Computed values

Within PBE, As2Ca2Zn [Ibam] is found to have a density of 4.07 g/cm³ and a cohesive energy of 3.12 eV/atom. β-pentalithium aluminate was studied in r2SCAN, where its density equals 2.27 g/cm³, its energy above competing phases equals 5 meV/atom and its cohesive energy equals 4.67 eV/atom. When Li5AlO4 (phase not stated) is measured, the density is 2.22 g/cm³. BaFe2O6Pb [P4/mmm] was studied in r2SCAN, where its density equals 7.72 g/cm³, its energy above competing phases equals 69 meV/atom, its cohesive energy equals 4.88 eV/atom and its states at Fermi level equals 0.12 per eV per atom. Within PBE, Sc4Si3Y [Cmcm] is found to have a density of 3.56 g/cm³, an energy above competing phases of 4 meV/atom, a cohesive energy of 5.05 eV/atom and a states at Fermi level of 0.71 per eV per atom. Within r2SCAN, Ba3F2O3Rb2 [I4/mmm] is found to have a density of 5.14 g/cm³, an energy above competing phases of 19 meV/atom and a cohesive energy of 4.57 eV/atom. Within PBE, Ga4Ir2LiNa [P4/mmm] is found to have a density of 9.60 g/cm³, an energy above competing phases of 93 meV/atom, a cohesive energy of 3.80 eV/atom and a states at Fermi level of 0.45 per eV per atom. Within r2SCAN+U, CeF4K [I4_1/amd] is found to have a density of 4.23 g/cm³ and an energy above competing phases of 28 meV/atom. lacroixite (AlFNaO4P) was studied in r2SCAN, where its density equals 3.33 g/cm³, its energy above competing phases equals -23 meV/atom and its cohesive energy equals 5.47 eV/atom. In experiments on it, the density is 3.29 g/cm³ (lacroixite, monoclinic). Within r2SCAN, Cs2As3 [Fmmm] is found to have a density of 4.02 g/cm³, an energy above competing phases of -39 meV/atom and a cohesive energy of 2.59 eV/atom. CrPt6V [Fm-3m] was studied in PBE, where its density equals 17.60 g/cm³, its energy above competing phases equals 6 meV/atom, its cohesive energy equals 5.69 eV/atom and its states at Fermi level equals 1.26 per eV per atom. B3F2LiO4 [P-4] was studied in rev-vdW-DF2, where its density equals 2.23 g/cm³ and its energy above competing phases equals 160 meV/atom. Co4Mn4P3Si [Pm] was studied in r2SCAN, where its density equals 6.96 g/cm³, its energy above competing phases equals 4 meV/atom, its cohesive energy equals 4.48 eV/atom and its states at Fermi level equals 0.37 per eV per atom.